First-principles data

crystal, symmetry, theory, result
BaBeBr2I4K2, "Cmc21, No. 36", r2SCAN meta-GGA, shear modulus 5 GPa; Young's modulus 14 GPa
sinoite (disilicon dinitride oxide), -, r2SCAN+rVV10, net moment 0.00 μB/atom